First-principles data

LaPtSnH2 (P63/mmc)
functional: r²SCAN
lanthanum 5d occupation number per atom: 2.0
mean energy of the filled lanthanum 5d states measured from the Fermi level: -3.03 eV
lanthanum 4f occupation number per atom: 0.2
mean energy of the filled lanthanum 4f states measured from the Fermi level: -1.90 eV
platinum 5d occupation number per atom: 8.9
mean energy of the filled platinum 5d states measured from the Fermi level: -3.94 eV

AgAlSbS4 (No. 74)
functional: r²SCAN
sulfur 3p occupation number per atom: 4.7
mean energy of the filled sulfur 3p states measured from the Fermi level: -3.50 eV